According to r2SCAN meta-GGA, a Zn atom (bonded to 3 O; 3.40 Å from the defect) at interstitial H (charge -1; as a hydroxyl; nearest metals Zn at 2.4 Å, In at 2.7 Å, Ga at 3.0 Å, Zn at 3.4 Å and Zn at 4.0 Å) in InGaZnO₄ (amorphous, low density, 4.75 g/cm³) (remark: not checked against measurements; a learned potential made the glass; metals trap two of the electrons, and in HSE06 such forms are almost never as stable as charge +1; includes a lasting rearrangement of the glass; without the cell's charged background, about 0.2 eV higher per unit of positive charge; with the core hole its sign may differ) has a ΔEB(Zn 1s, initial state) with respect to the pristine-film Zn average of 0.38 eV and a defect-induced initial-state shift in the Zn 1s binding energy of the same atom of -0.19 eV.

According to HSE06 on r²SCAN+rVV10 geometries, ZrO₂ (polar orthorhombic, Pca2_1) co-doped with La on 3.12% and Ga on 3.12% of cation sites, with charge-compensating vacancies on 1.56% of the O sublattice (zero external stress, single Zr₃₀LaGaO₆₃ SQS cell, concerted ferroelectric switching via tetragonal geometry) has a theoretical band gap (at the transition state) of 5.05 eV.

According to PBEsol ΔSCF on r²SCAN+rVV10 geometries, a Hf atom (in C10H25HfN2O; bonded to O and 2 N, and to 2 O of the surface) of the adsorbed product of the step O-Hf(NEtMe)3* + tBuOH → O-Hf(NEtMe)2(OtBu)* + HNEtMe (earlier: Hf(NEtMe)4 binds at O-H and loses NEtMe as HNEtMe) on α-cristobalite SiO₂(101) surface with 4.9 single silanol groups per nm² (adsorbed at an areal density of 0.61/nm²) (remark: its lab check passed, but had no case like this; its calibration, in a metal, may not carry over; the product may have lower forms; less sure for a transition metal in a compound) has a Hf 4f7/2 binding energy (referenced to the vacuum level of the adsorbate-free surface, calibrated to one measured line) of 20.79 eV.

According to HSE06 on r²SCAN+rVV10 geometries, the polar Pca2₁ phase of HfO₂ with 3.12 cat.% Sr and compensating vacancies on 1.56% of O sites ((001) layer biaxially strained by +1%, one Hf₃₁SrO₆₃ quasirandom cell, no configurational averaging) (remark: not checked against measurements) has a theoretical band gap (counting any defect levels) of 5.23 eV.

At the r²SCAN+rVV10 level, Mg in place of Hf at the 180° domain wall on (010) in polar orthorhombic (Pca21) Hf0.5Zr0.5O2 (with the tetragonal pattern kept and the polar layers in register, cations ordered in planes that alternate along c, charge -2, defect at (0, 0, 0) of the non-polar parent's cell, one defect per 53 Å² of wall) shows a d_min(Mg) at the lowest-energy domain-wall site of 2.05 angstrom, a Bader charge on Mg at the lowest-energy domain-wall site of 1.78 e, a shortest bond length of Mg in the energetically favored domain of 2.05 angstrom and a q_Bader(Mg) in the preferred domain of 1.78 e.

At the r2SCAN meta-GGA level, Li2Ta3N5 [C2/m] (r2SCAN structure, axes b < c < a) shows a ⟨vF⟩ of 6.38 ×10⁵ m/s.

At the PBE0-D3(BJ)//ωB97X-D3(BJ) level, the metathesis reaction MoF₆ + AlH(CH₃)₂ → MoHF₅ + Al(CH₃)₂F in the gas phase (remark: not checked against measurements) shows a 298 K enthalpy of the transition structure for elementary step 1 of 2 on the singlet PES relative to infinitely separated reactants of -6.3 kJ mol⁻¹.

According to rev-vdW-DF2, the reaction cyclo[CH(CH2CH3)CH2CH2CH2CH2]* → cyclo[C(CH2CH3)CH2CH2CH2CH2]* + H* on Ir(111) (remark: further bonds break past the saddle) has a r(C···H) of the scissile bond in the transition structure of 1.93 angstrom, a magnitude of the TS imaginary frequency with the slab atoms held fixed of 172 1/cm, a Bader charge on the adsorbate in the transition state (net) of 0.25 e and a zero-point energy correction to the forward activation energy of -0.18 eV.

At the r²SCAN+rVV10 level, the reaction Si-CH3 + NH3 → Si-NH2 + CH4 of one molecule with one Si-CH3 bond in porous organosilicate glass (SiCOH) with a CH3:Si ratio of 2:3 (Si₂₇C₁₈O₄₅H₅₄ model) (pre-reaction complex at one representative 1.84 Å Si–C bond, attacked Si coordinated by 3 O and 1 C, leaving C by 3 H and 1 Si at 109°, 111° and 112° to that bond) (remark: the glass is a bond-switching model) shows a r(Si_attacked–C_leaving) of 1.83 angstrom, a d(Si–N) between the attacked atom and the N from the molecule of 4.38 angstrom, a N(molecule)–H(transferred) distance of 1.02 angstrom and a C···H distance (leaving atom to transferred atom) of 4.15 angstrom.

According to LAK, ScPt2Si [Cmcm] (r2SCAN structure, axes a < c < b) has a (ρ₀λ)_a, constant mean free path of 13.1 ×10⁻¹⁶ Ω m², a product of bulk resistivity and electron mean free path for current along b, with constant mean free path of 34.2 ×10⁻¹⁶ Ω m², a resistivity–mean free path product for transport along c, constant-λ approximation of 34.3 ×10⁻¹⁶ Ω m² and a constant-mean-free-path ρλ (harmonic mean over the three principal axes) of 22.3 ×10⁻¹⁶ Ω m².

According to r2SCAN meta-GGA, tetragonal HfO₂:La,Ta (P42/nmc, 6.25% La and 6.25% Ta relative to all cations) (on a (001) polar-phase template at -2% epitaxial strain, in its own energetically favored orientation, one Hf₂₈La₂Ta₂O₆₄ quasirandom configuration) (remark: the same calculation in r2SCAN+rVV10 missed its lab check; the tetragonal cell is distorted, and is tetragonal only on average) has a mean static dielectric constant at fixed strain of 26.9, an out-of-plane static k value at fixed strain (4-fold axis perpendicular to the film plane) of 18.3, a smallest principal value of εr^S (static) of 18.2, a second-largest principal static permittivity at constant strain of 30.9 and a maximum principal static dielectric constant, strain-clamped of 31.6.

According to DD-PBE0 on HSE06 geometries, the V_O defect in HfO₂ [Pca2₁, no. 29] (charge +1, spin 1/2, on the O site with 3 Hf at a mean 2.10 Å, about C1 symmetry, nucleus: O with 4 Hf at 2.09 to 2.34 Å, 4.49 Å from the atom with the most spin) (remark: the electron may be partly the host's own; the sign means little, as η is near 1) has a ¹⁷O quadrupole coupling constant of 0.96 MHz.